L12 VNi₃ was studied in DFT (PBEsol), where its elastic constant C12 equals 185.4 GPa, its elastic constant C44 equals 127.2 GPa, its largest atomic spin magnetic moment equals 0.836 μ_B, its Voigt-Reuss-Hill Poisson ratio ν_VRH equals 0.310, its speed of sound (longitudinal, polycrystalline) equals 6.524 km s⁻¹ and its S-wave velocity of the polycrystalline material equals 3.423 km s⁻¹.

Within r2SCAN meta-GGA, tetragonal TiAg₂Au (space group No. 139) (remark: doubtful: it relaxed to a cell whose proportions differ from the given one's by over 8%) is found to have an elastic constant C12 of 123.0 GPa, an elastic constant C13 of 95.98 GPa, an elastic constant C33 of 117.4 GPa, an elastic constant C44 of 47.56 GPa, a largest atomic spin magnetic moment of 1.126 μ_B and a Voigt-Reuss-Hill Poisson ratio ν_VRH of 0.354.

cubic TiCrNiAl (space group No. 216) was studied in DFT (PBEsol), where its elastic constant C12 equals 148.1 GPa, its elastic constant C44 equals 86.60 GPa, its largest atomic spin magnetic moment equals 1.026 μ_B, its Voigt-Reuss-Hill Poisson ratio ν_VRH equals 0.351, its speed of sound (longitudinal, polycrystalline) equals 6.317 km s⁻¹ and its S-wave velocity of the polycrystalline material equals 3.029 km s⁻¹.

tetragonal TaRhNiMn (space group No. 119) was studied in DFT (PBEsol) (remark: not the ground state), where its elastic constant C12 equals 165.2 GPa, its elastic constant C13 equals 187.9 GPa, its elastic constant C33 equals 364.8 GPa, its elastic constant C44 equals 119.8 GPa, its largest atomic spin magnetic moment equals 2.587 μ_B and its Voigt-Reuss-Hill Poisson ratio ν_VRH equals 0.319.

Within DFT (PBEsol), cubic MnFeSn₂ (space group No. 225) is found to have an elastic constant C12 of 94.88 GPa, an elastic constant C44 of 9.55 GPa, a largest atomic spin magnetic moment of 2.871 μ_B, a Voigt-Reuss-Hill Poisson ratio ν_VRH of 0.449, a speed of sound (longitudinal, polycrystalline) of 3.628 km s⁻¹ and a S-wave velocity of the polycrystalline material of 1.107 km s⁻¹.

tetragonal RhNi₃ (space group No. 139) was studied in DFT (PBEsol), where its elastic constant C12 equals 194.9 GPa, its elastic constant C13 equals 189.6 GPa, its elastic constant C33 equals 335.6 GPa, its elastic constant C44 equals 151.1 GPa, its largest atomic spin magnetic moment equals 0.714 μ_B and its Voigt-Reuss-Hill Poisson ratio ν_VRH equals 0.298.

TiMnTe4 (space group P-3m1) was studied in DFT-LDA, where its elastic constant C12 equals 21.30 GPa, its elastic constant C13 equals 25.52 GPa, its elastic constant C33 equals 50.30 GPa, its elastic constant C44 equals 19.12 GPa and its Voigt-Reuss-Hill Poisson ratio ν_VRH equals 0.261.

Within DFT (PBEsol), tetragonal FePt₂Zn (space group No. 123) is found to have an elastic constant C12 of 106.6 GPa, an elastic constant C13 of 176.6 GPa, an elastic constant C33 of 282.8 GPa, an elastic constant C44 of 107.9 GPa, a largest atomic spin magnetic moment of 3.001 μ_B and a Voigt-Reuss-Hill Poisson ratio ν_VRH of 0.317.

Within DFT (PBEsol), tetragonal WMnIrRh (space group No. 119) (remark: not the ground state) is found to have an elastic constant C12 of 188.9 GPa, an elastic constant C13 of 212.8 GPa, an elastic constant C33 of 535.9 GPa, an elastic constant C44 of 199.6 GPa, a largest atomic spin magnetic moment of 1.798 μ_B and a Voigt-Reuss-Hill Poisson ratio ν_VRH of 0.250.

Within GAM, cubic Ni₂AuAg (space group No. 225) is found to have an elastic constant C12 of 101.7 GPa, an elastic constant C44 of 98.38 GPa, a largest atomic spin magnetic moment of 0.331 μ_B and a Voigt-Reuss-Hill Poisson ratio ν_VRH of 0.332.

Within DFT (PBEsol), tetragonal TaFe₂Rh (space group No. 139) is found to have an elastic constant C12 of 265.1 GPa, an elastic constant C13 of 170.0 GPa, an elastic constant C33 of 206.1 GPa, an elastic constant C44 of 91.15 GPa, a largest atomic spin magnetic moment of 2.221 μ_B and a Voigt-Reuss-Hill Poisson ratio ν_VRH of 0.401.

MgFePt2 (space group P4/mmm) was studied in rVV10, where its elastic constant C12 equals 73.81 GPa, its elastic constant C13 equals 120.5 GPa, its elastic constant C33 equals 210.7 GPa, its elastic constant C44 equals 89.94 GPa, its largest atomic spin magnetic moment equals 3.076 μ_B and its Voigt-Reuss-Hill Poisson ratio ν_VRH equals 0.294.

Within BEEF-vdW, cubic Fe₂CoPb (space group No. 216) is found to have an elastic constant C12 of 107.7 GPa, an elastic constant C44 of 65.09 GPa, a largest atomic spin magnetic moment of 2.788 μ_B, a Voigt-Reuss-Hill Poisson ratio ν_VRH of 0.355, a speed of sound (longitudinal, polycrystalline) of 3.964 km s⁻¹ and a S-wave velocity of the polycrystalline material of 1.879 km s⁻¹.

Within DFT (PBEsol), tetragonal ScZrCuZn (space group No. 99) is found to have an elastic constant C12 of 98.24 GPa, an elastic constant C13 of 93.49 GPa, an elastic constant C33 of 124.8 GPa, an elastic constant C44 of 39.07 GPa, a largest atomic spin magnetic moment of 0.117 μ_B and a Drude plasma energy ħω_p averaged over directions of 3.244 eV.

hexagonal ordered GdNiGe₀.₅Si₀.₅ (space group No. 187) was studied in DFT (PBEsol), where its elastic constant C12 equals 101.6 GPa, its elastic constant C13 equals 94.16 GPa, its elastic constant C33 equals 74.07 GPa, its elastic constant C44 equals 51.65 GPa, its Voigt-Reuss-Hill Poisson ratio ν_VRH equals 0.358 and its speed of sound (longitudinal, polycrystalline) equals 3.849 km s⁻¹.

Within DFT (PBEsol), cubic TiFeNiAl (space group No. 216) is found to have an elastic constant C12 of 165.7 GPa, an elastic constant C44 of 116.8 GPa, a largest atomic spin magnetic moment of 0.180 μ_B, a Voigt-Reuss-Hill Poisson ratio ν_VRH of 0.334, a speed of sound (longitudinal, polycrystalline) of 6.575 km s⁻¹ and a S-wave velocity of the polycrystalline material of 3.286 km s⁻¹.